DFT results

Within HISS, the ordered CdS0.5Se0.5(110) surface (I-42d) (4.2 Å thick layer) is found to have an ionization potential of 6.7 eV.
Within PBEsol, the CGeSi2(100) surface (C2) (17.2 Å thick layer) is found to have an ionization potential of 5.0 eV.
Within revTPSS, the NiAs-type magnesium telluride(11-20) surface (8.4 Å thick layer) is found to have an ionization potential of 5.9 eV.
Within r²SCAN+rVV10, the neutral V_Ge defect in a sheet of copper germanate (CuGeO3) (supercell size: 30 atoms) (remark: not the ground state; doubtful) is found to have an ionization potential of 7.0 eV.
Within PBEsol, the CaI4Li2(110) surface (C2/m) (17.3 Å thick layer) is found to have an ionization potential of 6.5 eV.
A sheet of ε-indium monoselenide (3-layer) was studied in rev-vdW-DF2, where its ionization potential equals 5.7 eV.
Within r²SCAN+D3(BJ), the Cs2HgSnTe4(100) surface (I-42m) (13.5 Å thick layer) is found to have an ionization potential of 5.3 eV.
Within PBEsol, the AgOSeY(11-20) surface (R-3m) (7.9 Å thick layer) is found to have an ionization potential of 5.0 eV.
Within r²SCAN+D3(BJ), a sheet of Hf4SSe6Te (Cm) (layer number N = 1) is found to have an ionization potential of 5.4 eV.
A sheet of BiSbTe3 (R3m) (2-layer) was studied in HSE03 (remark: doubtful), where its ionization potential equals 5.2 eV.
Within PBEsol, the ordered Ge0.25Si0.75(001) surface (Pmmn) (16.4 Å slab, dangling bonds saturated with H) is found to have an ionization potential of 4.7 eV.
The (11-20) surface of CdGaAsS (R3m) (12.1 Å film) was studied in MS-B86bl, where its ionization potential equals 5.3 eV.
Within HISS, a sheet of Bi2PoSe2 (R3m) (layer number N = 1) (remark: doubtful) is found to have an ionization potential of 6.5 eV.
Within r2SCAN, the (010) surface of TlInF3 (C2/m) (6.5 Å film) is found to have an ionization potential of 5.4 eV.
Within vdW-DF-C09, the AlBaGa(11-20) surface (P-6m2) (4.4 Å thick layer) is found to have an ionization potential of 2.4 eV.
the KLiS(100) surface (P4/nmm) (17.1 Å thick layer) was studied in PBEsol, where its ionization potential equals 4.1 eV.
the K2PRb(110) surface (Fm-3m) (11.2 Å thick layer) was studied in PBEsol, where its ionization potential equals 2.4 eV.
the AuSbSe3Sr(010) surface (P21/m) (6.0 Å thick layer) was studied in HISS, where its ionization potential equals 5.4 eV.
A sheet of MoReSe6Ta (Cm) (2-layer) was studied in rVV10 (remark: doubtful), where its ionization potential equals 5.1 eV.
Within HSEsol, the Cd2MgSe3(010) surface (Imm2) (6.4 Å thick layer) is found to have an ionization potential of 6.5 eV.
A sheet of Al2B4N5P (R3) (2-layer) was studied in HSE06+D3 (remark: doubtful), where its ionization potential equals 6.1 eV.
The (010) surface of Fr4RbBr5 (Immm) (3.6 Å film) was studied in sX-LDA, where its ionization potential equals 6.2 eV.
the MgN2Zr(110) surface (I41/amd) (14.1 Å thick layer) was studied in PBEsol, where its ionization potential equals 4.0 eV.
the Bi2Se2Te(100) surface (Immm) (12.7 Å thick layer) was studied in r²SCAN+D3(BJ), where its ionization potential equals 5.3 eV.